Computed values

beta-Gd$_2$Mo$_3$O$_{12}$ [P$\bar{4}$2$_1$m, #113], (101) facet, O-terminated, with O and O beneath by r²SCAN => moment within spheres of topmost atoms (Gd) 6.82 μB
AgSb [Cmcm, #63] by r²SCAN+rVV10 => calculated band gap with spin-orbit coupling 0.00 eV
TaW$_2$Mo [Immm, #71], (001) facet, TaMo-terminated, with 2 W beneath and, on the other side, terminated by 2 W, with TaMo beneath by r²SCAN => mean surface energy 3.25 J/m², mean tensile surface stress averaged over directions 4.3 N/m
LaRhSn$_2$ [Cmcm, #63], dilute-limit Mn incorporation by r²SCAN (remark: it replaces Rh) => heat of solution at saturation 0.48 eV, change of volume 4.5 Å³ per solute atom, solute moment 3.7 μB
B2 NiIn, (111) facet, terminated by half a layer of Ni, with In beneath by r²SCAN => outer atoms move out from slab middle (Ni) -0.44 Å
K$_2$Mg$_2$AsP [P4mm, #99], V$_{As}$ defect by r²SCAN+rVV10 with HSE06 band edges => zero phonon line (electron capture at charge +2) 1.78 eV, relaxation energy (electron capture at charge +2) 0.37 eV, mean phonon energy (electron capture at charge +2) 30 meV, lower bound on the Huang Rhys factor (electron capture at charge +2) 12.1, classical barrier to nonradiative capture (electron capture at charge +2) 1.37 eV, emission peak if radiative (electron capture at charge +2) 1.42 eV
tetragonal PbTiO$_3$, Pb$_{i}$ defect by r²SCAN with HSE06 band edges (remark: further charges may be stable) => transition level above valence band (+1/0) 2.76 eV, transition level below conduction band (+1/0) 0.30 eV
Tm$_2$Ti$_2$O$_7$ [Fd$\bar{3}$m, #227], Ti$_{i}$ defect by DD-RSH-CAM (remark: 4f levels left out) => transition level above valence band (+4/+3) 3.44 eV, transition level below conduction band (+4/+3) 2.01 eV, transition level above valence band (+3/+2) 4.10 eV, transition level below conduction band (+3/+2) 1.35 eV, transition level above valence band (+2/+1) 4.49 eV, transition level below conduction band (+2/+1) 0.96 eV
diamond cubic Si, nearest-neighbor Al$_{Si}$–Li$_{i}$ pair by HSE06 (remark: shallow levels aren't counted) => only stable charge 0 e
Ti$_5$Ge [Cmmm, #65], (110) facet, Ti-terminated, with Ti, Ti, Ti and Ge beneath by r²SCAN => work function 3.58 eV
Y(CN$_2$)F [P2$_1$/m, #11] by r²SCAN with HSE06 band edges => p type limit above valence band 2.10 eV, n type limit below conduction band 0.42 eV
C$_6$H$_4$Cl$_2$N$_2$NiO [P2/c, #13] by HSE06 => calculated layer band gap 2.03 eV
Pu(IO$_3$)$_4$ [P4$_2$/n, #86], (110) facet, O-terminated, with I$_2$O$_2$ beneath, from the bulk band edges by r²SCAN+rVV10 => ionization energy 7.68 eV
α-Al$_2$O$_3$ [R$\bar{3}$c, #167], nearest-neighbor C$_{Al}$–Y$_{Al}$ pair by r²SCAN (remark: C_Al–Y_Al(-3) can rearrange into a lower defect; C_Al–Y_Al(-3) is lower with its parts further apart; C_Al–Y_Al(-3) has rearranged away from the named sites) => transition level above valence band (-1/-3) 5.32 eV
SrMo$_{0.5}$Cr$_{0.5}$O$_4$ [I4$_1$/a, #88], chemically disordered alloy by r²SCAN => energy of formation -2.65 eV/atom
TlLuTe$_2$ [R$\bar{3}$m, #166], Te$_{i}$ defect, Δμ at the growth limit of lowest defect ΔH$_f$ by r²SCAN+rVV10 with HSE06 band edges => formation energy with Fermi level in mid gap 1.83 eV